Simulation summary

amorphous-phase InGaZnO4, Zn atom (bonded to 4 O at 1.90 to 2.01 Å), defect-free, melt-quenched sample 8 / r2SCAN (remark: such values missed their lab check; a learned potential made the glass) / ⁶⁷Zn C_Q -12.8 MHz / asymmetry parameter of the nuclear quadrupole interaction 0.39